Simulation summary

Task: estimate the B2GP-PLYP-D3(BJ)//ωB97X-D3(BJ) result for the gas-phase dissociation (SiH3)2O → SiH3 + SiH3O (remark: not checked against measurements).
Answer: bond dissociation energy (BDE) at 0 K 5.53 eV

Task: estimate the r2SCAN-D4/SMD//B3LYP-D4 with no outer waters and a literature proton hydration energy result for the aqueous acid–base equilibrium [Si(OH)4] ⇌ H⁺ + [SiO(OH)3]⁻ (remark: the same calculation in ωB97M-V/SMD missed its lab check; the method's mean absolute error on like measurements is 4.0 log units).
Answer: acid dissociation constant (pKa) at 25 °C 13.8

Task: estimate the r²SCAN result for a Zn atom (bonded to 4 O; 2.27 Å from the defect) at an O vacancy (charge +2; the missing O was bonded to 2 In and 1 Zn; nearest metals In at 2.2 Å, Zn at 2.3 Å, In at 2.4 Å, Ga at 3.2 Å and In at 3.5 Å) in amorphous InGaZnO4 with a low mass density of 4.75 g cm⁻³ (remark: such values missed their lab check; a learned potential made the glass; includes a lasting rearrangement of the glass).
Answer: zinc-67 quadrupolar coupling C_Q 42.0 MHz and asymmetry parameter of the nuclear quadrupole interaction 0.29

Q: What does RPBE//rev-vdW-DF2 give for the reaction Al(C2H5)(dmap)* → Al(dmap)* + C2H5* on Al/Ni-terminated NiAl(110) (dmap: 1-dimethylamino-2-propoxide)?
A: The intrinsic activation energy of the surface step, from the adsorbed reactant is 1.19 eV.

Task: estimate the r2SCAN+rVV10 result for Nb adatom on a free-standing 1H-WS2 monolayer containing a single top-layer S vacancy (in its adsorbed configuration, reached from the upper face).
Answer: Bader charge of Nb 0.92 e, Hirshfeld magnetic moment of Nb 0.90 Bohr magnetons, total magnetisation 1 Bohr magnetons, shortest Nb-W distance 2.64 angstrom and shortest Nb-S distance 2.73 angstrom

Task: estimate the r²SCAN result for the 15 non-hydroxyl O atoms (those within 4 Å of the defect) at interstitial H (charge +1; as a hydroxyl; nearest metals In at 2.4 Å, In at 2.5 Å, In at 2.6 Å, Ga at 3.1 Å and In at 3.1 Å) in amorphous oxide with a metal composition of In:Ga:Zn = 3:1:1 (remark: not checked against measurements; a learned potential made the glass; without the cell's charged background, about 0.2 eV higher per unit of positive charge).
Answer: average O 1s XPS binding-energy shift (initial-state approximation, referenced to the same atoms without the defect) 0.10 eV

Task: estimate the r²SCAN result for Al_Zn with added H near the a-Al2O3/a-InGaZn4O7 interface (0.1 Å deep in a-InGaZn4O7, measured from interface 1) (remark: one site in one model; shallow levels aren't counted; the passivant doesn't stay bonded at the defect; its depth differs with its charge).
Answer: stable charge q between the valence and conduction band edges of a-InGaZn4O7 2 e

Q: What does r²SCAN give for a Ga atom (neighbours O at 1.78, 1.82, 1.86 and 1.88 Å; nearest metal Ga at 3.07 Å; 2.3 Å from the defect) at interstitial H (charge +1; as a hydroxyl; nearest metals Ga at 2.3 Å, Zn at 2.4 Å, Zn at 2.7 Å, Zn at 2.7 Å and Ga at 3.2 Å) in amorphous oxide with a metal composition of In:Ga:Zn = 1:3:2 (remark: such values missed their lab check; a learned potential made the glass)?
A: The ⁷¹Ga quadrupole coupling constant (C_Q) is -15.2 MHz and the asymmetry parameter of the nuclear quadrupole interaction is 0.74.

Task: estimate the CCSD(T)//ωB97X-D3(BJ) result for gaseous Mg(NMe2)(OH) (name: (dimethylamido)(hydroxo)magnesium) (remark: not checked against measurements; a structure keeps a stray imaginary mode).
Answer: ionization energy (adiabatic) 7.42 eV

Q: What does PBEsol + Boltzmann transport with a constant mean free path give for HfCoAs (Pnma) (r2SCAN structure, axes b < a < c) (remark: not checked against measurements; its Fermi surface is small, so slight doping could change this greatly)?
A: The orbital MR (B ⊥ I, Bλ = 100 T nm, three-axis average) is 4.5 %, the orbital MR (B ⊥ I, Bλ = 1000 T nm, three-axis average) is 160 %, the three-axis-averaged longitudinal orbital magnetoresistance at Bλ = 100 T·nm is 0.71 % and the three-axis-averaged longitudinal orbital magnetoresistance at Bλ = 1000 T·nm is 10 %.

Q: What does optB88-vdW//r2SCAN+rVV10 give for tricarbonyl(trimethylenemethane)ruthenium adsorbed on a full inhibitor layer of 3-hexyne (bound by hexyne + H* → C6H11*; 2.7 per nm²) on amorphous MoO3 with 4.1 OH per nm² (a model of molybdenum's native oxide) (1.46 nm² cell) (remark: not checked against measurements; one patch of a glass that a learned potential made)?
A: The molecular E_ads, negative for exothermic adsorption is -0.71 eV.

Q: What does a collision-limit estimate on ωB97M-V//PBE0-D3(BJ) give for the gas-phase reaction MoO2Br2 → MoOBr2 + O (remark: not checked against measurements; unsure, as CCSD(T) disagrees)?
A: The log10 of the upper limit to the high-pressure-limit rate constant (s⁻¹) at 200 °C is -43.3, the log10 of the upper limit to the high-pressure-limit rate constant (s⁻¹) at 300 °C is -32.6 and the log10 of the upper limit to the high-pressure-limit rate constant (s⁻¹) at 400 °C is -25.1.

Task: estimate the scalar-relativistic r2SCAN result for the Tc–Ba pair (neutral atoms, isolated) (lowest-energy state found, classical scattering from the repulsive branch, Ba incident on Tc at rest, as a function of laboratory energy) (remark: not checked against measurements).
Answer: nuclear stopping cross section at 240 eV 619 eV Å², nuclear stopping cross section at 721 eV 1220 eV Å², nuclear stopping cross section at 2403 eV 2300 eV Å² and nuclear stopping cross section at 7208 eV 3740 eV Å²

Q: What does r²SCAN give for the I2 stacking fault on (0001) in Si (P63/mmc) (repeated every 51 Å) (remark: not checked against measurements; a shift away from the gap comes only from the repetition)?
A: The theoretical narrowing of the energy gap Eg is -0.019 eV, the valence band edge shift with respect to the perfect crystal is -0.018 eV and the conduction-band-edge shift with respect to the defect-free crystal, ΔE_CBM is 0.001 eV.

Task: estimate the rev-vdW-DF2 result for the reaction SiH* → H* + Si* on Ir(111) (remark: not checked against measurements).
Answer: ΔEr (each adsorbed species calculated separately) 0.00 eV

Task: estimate the r2SCAN + Boltzmann transport with electron-phonon scattering result for BaAg2 (P6/mmm, #191) (remark: this method missed its lab check on Hall coefficients for a constant mean free path).
Answer: initial slope dρ_H/dB of the ordinary Hall resistivity for B ∥ a at 295 K (negative if electron-like) -5.71 ×10⁻¹⁰ m³/C, low-field ordinary Hall coefficient RH at 295 K for B ∥ c -7.23 ×10⁻¹⁰ m³/C, ordinary Hall effect (OHE) coefficient averaged over orientations at 295 K (weak field, negative for electrons) -6.22 ×10⁻¹⁰ m³/C and lattice-scattering-limited Hall mobility at 295 K based on averages over directions 45 cm²/(V s)

Task: estimate the r2SCAN ΔSCF on r2SCAN+rVV10 geometries result for an O atom (bonded to H and C, and to Ti of the surface) of intact adsorbed CF3COOH on clean C54-TiSi2(001) (0.64 nm⁻² coverage) (remark: its lab check passed, but had no case like this; the thin slab distorts; the surface is metastable, as it has a lower form).
Answer: O 1s BE (vs. EF, one-point calibration to experiment) 534.25 eV

Task: estimate the HSE06-D3(BJ)//r2SCAN+rVV10 result for the etch step (*Ge)2GeF2 + HF(g) → (*Ge)GeF3 + *GeH (HF breaking the Ge-Ge back bond; once the site has reacted with 1 HF) on Ge(100)-(2×1):H with one H per dimer atom (1.28 nm² supercell) (remark: its k-points omit Γ, so the gap may be too wide).
Answer: theoretical gap between the highest occupied and lowest unoccupied levels of the thin slab before reaction, including surface states 1.83 eV, position of the slab's highest filled level prior to reaction, with the vacuum level set to zero -5.45 eV, slab LUMO energy vs. vacuum before the reaction step -3.62 eV, theoretical E_gap (thin slab, incl. surface states, TS) 1.71 eV and theoretical energy gap Eg of the thin slab with its surface states after reaction, before product desorption 1.85 eV

Q: What does r²SCAN give for Ta (Im-3m, #229) ((111) biaxial tension, equal in-plane strains, zero out-of-plane normal stress) (remark: past the first instability in r2SCAN)?
A: The stiffness of the softest long-wavelength acoustic mode at 8% biaxial strain is 21.9 GPa, the stiffness of the softest long-wavelength acoustic mode at 12% biaxial strain is 13.6 GPa and the stiffness of the softest long-wavelength acoustic mode at 20% biaxial strain is -4.6 GPa.

Task: estimate the r2SCAN+rVV10 with PBEsol's Born charges and ε∞ result for a SrTiO3-based perovskite alloy with 1 Sc on the Ti sublattice and 1 F on the O sublattice per 8 formula units (energetically preferred among the configurations studied, no residual stress, space group No. 8 (Cm), a ≤ b ≤ c (pseudocubic), monodomain at 0 K with strain held fixed) (remark: this method missed its lab check; a very soft mode makes the permittivity uncertain along one axis; the cell is polar, so this may be a frozen ferroelectric's response; omits the quantum motion that keeps real SrTiO3 non-polar).
Answer: average total (electronic + ionic) dielectric constant 244, static dielectric tensor component εaa 322, εb(0) 322 and static permittivity εc 88.0

Task: estimate the r2SCAN-D4//PBE0-D3(BJ) result for the gas-phase reaction SiH3Cl + HF → SiH2FCl + H2.
Answer: reaction enthalpy change, ΔH_rxn (298 K) -131.5 kJ/mol

Q: What does HSE06 (relaxed in HSE06) give for an O vacancy filled by one H in amorphous In-Ga-Zn oxide, In:Ga:Zn atomic ratio 1:2:1 (averaged over sites, EF = CBM, ½O2 and ½H2 references) (remark: a learned potential made the glass; not checked against measurements; some of its traps are shallow in r2SCAN, and may ionise in a larger cell)?
A: The formation energy of the defect in the -1 charge state is 4.31 eV.

Task: estimate the rev-vdW-DF2 result for the reaction Ni(Me-amd)* → Ni(CH3NC(CH3)NCH2)* + H* on Ni/Si-terminated NiSi(111) (Me-amd: N,N'-dimethylacetamidinate) (remark: this method puts whole depositions too far uphill).
Answer: ΔEr (each adsorbed species calculated separately) -0.38 eV

Task: estimate the ωB97M-V//PBE0-D3(BJ) result for the gas-phase reaction Rh(EtCp)(CO)2 + NH3 → Rh(NH2)(CO)2 + EtCpH (remark: not checked against measurements; the saddle lies below the separated products; the barrier from the reactants' complex may be much higher).
Answer: Δ‡H (one step, 298 K, from separated reactants) 129.1 kJ/mol, activation Gibbs energy ΔG‡ at 298 K and 1 bar for a single step, with separated reactants as the zero of energy 175 kJ/mol, activation Gibbs energy ΔG‡ at 500 K and 1 bar for a single step, with separated reactants as the zero of energy 207 kJ/mol and activation Gibbs energy ΔG‡ at 700 K and 1 bar for a single step, with separated reactants as the zero of energy 239 kJ/mol